DFT results

In3Ag5O4 (space group C2/m) was studied in MACE-MPA-0 (machine-learned potential), where its volume per atom equals 19.6 Å³ per atom.

Within WC, MnNi2Al (space group Fm-3m) is found to have a density of states within about 0.2 eV of the Fermi energy of 0.675 states/eV per atom, a Fermi velocity averaged over the Fermi surface of 4.199 10⁵ m/s, a spin polarisation of the electronic states near the Fermi level of -33.34 % and a maximum site-projected spin moment of 3.188 μB.